Calculated properties

Formula & Space group & System & Method & Remark & Result \\
\hline
Ti2Pd2Sn & R-3m & - & r²SCAN+SOC & - & DOS within ~0.2 eV of E$_F$ 0.507 states/eV per atom; maximum local spin moment 0.834 μB; maximum on-site orbital magnetic moment (absolute value) 0.002 μB \\
orthorhombic Pt$_4$Sn & No. 74 & (001)-oriented surface, 22.0 Å film & rMS-RPBEl & - & work function Φ 4.90 eV \\
Re1 S5 Se1 Ta2 & Cm & sheet, thickness 1 layer & r²SCAN+D3(BJ) & - & mean nearest-neighbor separation 2.422 angstrom; z$_{max}$ − z$_{min}$ of the atomic positions 3.264 angstrom; lattice constant a 5.674 angstrom; lattice parameter b 9.785 angstrom \\
cubic MgO$_2$ & No. 205 & bromine dopant on an oxygen site (BrO), 1 in 32 & r2SCAN meta-GGA & - & lattice constant a 4.904 angstrom; average distance from the dopant site to its nearest neighbor 2.204 angstrom; change in average atomic volume 4.399 % \\
tetragonal Hf$_4$NbC$_2$N$_3$ & No. 107 & (110)-oriented surface, 9.0 Å film & DFT (PBEsol) & - & calculated bandgap energy 0.00 eV \\
cubic NbIrCo$_4$ & No. 216 & neutral interstitial nitrogen ($\mathrm{N_{i}}$), 24-atom cell & DFT-LDA & - & DOS within ~0.4 eV of E$_F$ 1.521 states/eV per atom; spin polarisation near the Fermi level -31.65 %; total spin magnetic moment of the cell 13.6 μB; maximum local spin moment 1.038 μB \\
monoclinic Sr$_4$GaBi & No. 15 & - & r2SCAN meta-GGA & - & lattice constant a 10.46 angstrom; lattice parameter b 14.91 angstrom; c-axis lattice parameter 7.399 angstrom; theoretical density 4.298 g cm⁻³; mean nearest-neighbor separation 3.333 angstrom; angle β between the conventional lattice vectors a and c 122.6 deg \\
La2Cr2C3 & C2/m & Cu substituting for Cr, 1 in 8 & PET-OMat-S (machine-learned potential) & - & substitution energy E$_{sub}$ 1.41 eV \\
tetragonal TiTaRuAl$_5$ & No. 123 & neutral ruthenium-site vacancy (VRu), 32-atom cell, from the pure elements & r2SCAN meta-GGA & - & formation enthalpy 1.32 eV \\
Cu2Ti3CrS8 & R-3m & - & r2SCAN meta-GGA & not the ground state; doubtful & spin polarisation near the Fermi level -24.45 % \\
tetragonal Rb$_2$NiBr$_4$Cl$_2$ & No. 139 & neutral nickel self-interstitial ($\mathrm{Ni_{i}}$), 36-atom cell & DFT (PBEsol) & doubtful: the moment doesn't fit the electron count, so bands are partly filled on this k-mesh & DOS within ~0.4 eV of E$_F$ 0.392 states/eV per atom; spin polarisation near the Fermi level -6.23 %; total spin magnetic moment of the cell 0.585 μB; maximum local spin moment 0.315 μB \\
trigonal BaLaAu$_2$Sn$_2$ & No. 164 & (11$\bar{2}$0)-oriented surface, 9.6 Å film & r2SCAN meta-GGA & - & mean nearest-neighbor separation 2.929 angstrom; height difference between the highest and lowest nuclei in the film 7.669 angstrom; minimum interatomic distance 2.688 angstrom \\